{"formula": "Si(100)-(2×1), with one Cl on each dimer atom", "case": "etch step (*Si)2GeCl2 + Cl2(g) → (*Si)GeCl3 + *SiCl (Cl2 breaking the Ge-Si back bond; once the site has reacted with 1 Cl2; Ge in place of the reacting Si atom), 1.18 nm² cell", "xc": "r²SCAN+rVV10", "remark": "not checked against measurements; includes the strain of a crowded layer", "initial-state adsorption energy E_ads (negative values indicate binding) [eV]": -0.19, "ΔE_rxn (separated reactants → product) [eV]": -2.39}
{"formula": "a-SiO₂ with 4.1 Si-CH₃ groups/nm²", "case": "etch step (*O)3Si(CH3) + HCl(g) → (*O)3SiCl + CH4(g) (HCl replacing CH3), reaction site: Si, initial bonds to O: 1.61, 1.64 and 1.66 Å, to C: 1.84 Å, bond broken: 1.84 Å, cell area: 1.45 nm²", "xc": "RPBE//r²SCAN+rVV10", "remark": "not checked against measurements; one patch of a glass that a learned potential made; one site of one small amorphous model", "binding energy of the reactant to the surface (negative if bound) [eV]": -0.03}